We ran r2SCAN meta-GGA on Nb3Ge [P42/n] and found that its magnetic moment per atom is 0.00 μB/atom.
We ran r²SCAN+rVV10 on Lu$_{2}$WO$_{6}$ [P2/c] and found that its calculated density is 9.85 g/cm^3, its energy above the convex hull of competing phases is -59 meV atom⁻¹ and its cohesive energy of the solid is 7.19 eV atom⁻¹.
We ran r²SCAN+rVV10 on the (116) surface of YIr2In7 [I4/mmm] and found that its surface energy σ is 1.19 J m-2.
When the Ba$_{2}$SiTe$_{2}$S$_{2}$ (011) surface [P2$_{1}$/m] is calculated with r²SCAN+rVV10 (remark: about 0.7 eV more on a face of like energy; the crystal distorts in a learned potential), the semilocal ionization energy is 4.41 eV and the electron affinity (semilocal DFT) is 2.66 eV.
When sulvanite-type copper tantalum sulfide is calculated with r2SCAN meta-GGA, the bulk modulus B is 42 GPa.
We ran r²SCAN+rVV10 on CuMnInSe$_{3}$ [C222$_{1}$] and found that its volume is 24.3 Å3/atom.
We ran r2SCAN meta-GGA on AgSe$_{2}$ [Pa$\bar{3}$] and found that its bulk modulus B is 57 GPa.
We ran r2SCAN meta-GGA on the (11-1) surface of Ba2Pt2In [C2/c] (slab: large) and found that its r²SCAN adsorption energy of OH is -2.08 eV, its r²SCAN adsorption energy of OOH is 0.88 eV and its E$_{ads}$(OH) − E$_{ads}$(OOH) (r2SCAN) is -2.964 eV.
We ran r2SCAN meta-GGA on Zr$_{9}$SnO$_{20}$ [C2/m] and found that its formation enthalpy is -3.49 eV atom⁻¹.
We ran DFT (PBEsol) on a N$_\text{i}$ center in Ti$_{2}$SiC MAX phase (remark: sensitive to the k-mesh) and found that its interstitial nitrogen binding energy is 1.24 eV.
When B19 WIr [Pmma] is calculated with DFT (PBEsol), the average surface energy γ$_{avg}$ of the Wulff particle is 3.25 J m-2, the fractional area of the dominant set of symmetry-equivalent faces on the Wulff polyhedron is 23 %, the flatness of the minimum-surface-energy crystal shape is 1.06, the elongation ratio of the Wulff shape is 1.02, the sphericity of the Wulff shape is 0.94 and the 5 nm particle formation energy is 0.064 eV atom⁻¹.
We ran r²SCAN+U on BaCrReO$_{6}$ [P312] and found that its formation enthalpy is -2.40 eV atom⁻¹.
When Zn$_{16}$Ti$_{16}$O$_{47}$Te [P1] (no spin) is calculated with r²SCANh, the volume is 10.5 Å3/atom.
We ran r2SCAN meta-GGA on the (10-1) surface of Ca2RhIrO6 [C2/m] and found that its ΔE_H* (r2SCAN) is -1.396 eV, its r²SCAN adsorption energy of CO is -1.64 eV and its r2SCAN adsorption energy of H relative to that of CO is 0.25 eV.
We ran HSE06 hybrid DFT on ZnBe2Se3 [Cc] and found that its computed band gap E$_{g}$ is 3.51 eV.
We ran r2SCAN meta-GGA on the CuMg$_{14}$AlO$_{16}$ (010) surface [Pmmm] and found that its surface energy σ is 0.98 J m-2.
We ran r²SCAN, of the electrons alone, at long wavelengths on Ga$_{2}$Si$_{2}$O$_{7}$ [P2$_{1}$/c] and found that its refractive index is 1.742 and its optical anisotropy Δn is 0.033.
When neodymium orthoantimonate [P2$_{1}$/c] is calculated with HSE06 hybrid DFT (remark: 4f levels left out), the computed band gap E$_{g}$ is 4.12 eV.
We ran r²SCAN+rVV10 on the LiHoS$_{2}$ (0001) surface [R$\bar{3}$m] and found that its surface energy σ is 0.52 J m-2.
When CaSnSiO5 [C2/c] is calculated with r²SCAN+rVV10, the self-trapped hole (STH) level above E$_{v}$ is 2.34 eV and the self-trapping energy E$_{ST}$ of a hole is 0.953 eV.
We ran r2SCAN meta-GGA on FePd$_{2}$Pt$_{5}$ [I4/mmm] and found that its magnetic moment per atom is 0.74 μB/atom.
When Rh3Sn2 [P-3m1] is calculated with r2SCAN meta-GGA, the bulk modulus B is 161 GPa.
When YIn11Mo12O48 [Cmmm] is calculated with r²SCAN+U, the shear modulus G is 85 GPa and the E is 223 GPa.
When AgCu7P8N16 [I-4] is calculated with DFT (PBEsol), the calculated density is 5.51 g/cm^3 and the energy above the convex hull of competing phases is 38 meV atom⁻¹.